Simulation summary

Calculations on Al5 Nb1 Ti6 (P2/m) (pressure: 12 GPa) with r2SCAN yield a density of electronic states g(E) within roughly 0.4 eV on either side of the Fermi level of 0.703 states/eV per atom. With AM05, we obtain for Pd2AgCu3 (I4/mmm) a density of electronic states g(E) within roughly 0.4 eV on either side of the Fermi level of 0.312 states/eV per atom. Calculations on Ag12 W1 (Im-3) with r2SCAN yield a density of electronic states g(E) within roughly 0.4 eV on either side of the Fermi level of 0.510 states/eV per atom. Calculations on Al1 Fe1 Rh2 (P4/mmm) (moments aligned in the same direction) with PBEsol yield a density of electronic states g(E) within roughly 0.4 eV on either side of the Fermi level of 0.667 states/eV per atom, a spin polarization around the Fermi energy of -66.48 % and a largest local spin magnetic moment μ_spin of 3.114 μB. Calculations on Fe3 Ni3 Pt4 Ru2 (P2/m) with r2SCAN (remark: not the ground state) yield a density of electronic states g(E) within roughly 0.4 eV on either side of the Fermi level of 0.757 states/eV per atom, a spin polarization around the Fermi energy of -3.36 % and a largest local spin magnetic moment μ_spin of 3.282 μB. With SOGGA, we obtain for Co1 Fe3 Pt4 (I4/mmm) (remark: not the ground state; doubtful: the cells may be in different spin or electronic states, so their differences needn't come from the stated change) a density of electronic states g(E) within roughly 0.4 eV on either side of the Fermi level of 1.111 states/eV per atom, a spin polarization around the Fermi energy of -12.28 % and a largest local spin magnetic moment μ_spin of 2.952 μB. With optB86b-vdW, we obtain for S7 Te1 V1 W3 (P3m1) a density of electronic states g(E) within roughly 0.4 eV on either side of the Fermi level of 0.188 states/eV per atom, a spin polarization around the Fermi energy of -22.48 % and a largest local spin magnetic moment μ_spin of 0.746 μB. With OFR2, we obtain for Cr3 N1 Pt1 (P-4m2) a density of electronic states g(E) within roughly 0.4 eV on either side of the Fermi level of 0.861 states/eV per atom and a largest local spin magnetic moment μ_spin of 2.421 μB. Calculations on Mo2 S8 Ta1 Ti1 (P-6m2) with HSE06 yield a density of electronic states g(E) within roughly 0.4 eV on either side of the Fermi level of 0.194 states/eV per atom. Calculations on In1 Pd9 Sn2 (P4/mmm) with LDA yield a density of electronic states g(E) within roughly 0.4 eV on either side of the Fermi level of 0.643 states/eV per atom. Calculations on Ir2 Pd3 Ru1 Si3 (Amm2) with r2SCAN yield a density of electronic states g(E) within roughly 0.4 eV on either side of the Fermi level of 0.615 states/eV per atom. Calculations on Al6 Co5 Pd1 (Cmmm) (+1% strain applied along the [010] axis) with r2SCAN yield a density of electronic states g(E) within roughly 0.4 eV on either side of the Fermi level of 0.381 states/eV per atom, a spin polarization around the Fermi energy of 38.27 % and a largest local spin magnetic moment μ_spin of 0.704 μB. Calculations on Hf4 Se5 Sn1 Te5 (P3m1) with rev-vdW-DF2 yield a density of electronic states g(E) within roughly 0.4 eV on either side of the Fermi level of 0.280 states/eV per atom. Calculations on Co1 Fe5 Ge1 Mn1 (P2/m) with r2SCAN (remark: doubtful: the average over energy may be far from the value at the Fermi level itself, and can even change the other way) yield a density of electronic states g(E) within roughly 0.4 eV on either side of the Fermi level of 0.597 states/eV per atom. Calculations on As5 S1 Y6 (C2/m) ((001) in-plane biaxial strain of +3%) with SCAN+rVV10 yield a density of electronic states g(E) within roughly 0.4 eV on either side of the Fermi level of 0.172 states/eV per atom. With HSE06, we obtain for Mn6 Mo2 Nb1 Si3 (C2/m) a density of electronic states g(E) within roughly 0.4 eV on either side of the Fermi level of 0.536 states/eV per atom.